Calculated properties

| compound | symmetry | functional | compression modulus [GPa] |
|---|---|---|---|
| Pd2Pt2Sn | C2/m | r²SCAN | 200 |